Simulation summary

At the r²SCAN+rVV10 level, the reaction GeH4 → GeH3* + H* (opening one of the surface's Si-Si bonds) on hydrogen-terminated silicon (110) surface with one H atom on each topmost Si (surface cell area 1.25 nm²) shows a Ge-Si distance at the transition state (a bond that the reaction forms) of 2.54 Å, a H-Si distance at the transition state (a bond that the reaction forms) of 1.79 Å, a Ge-H distance at the transition state (a bond that the reaction breaks) of 2.02 Å, a Si-Si distance at the transition state (a bond that the reaction breaks) of 2.49 Å and a lower bound on the transition state's imaginary frequency of 603 cm-1.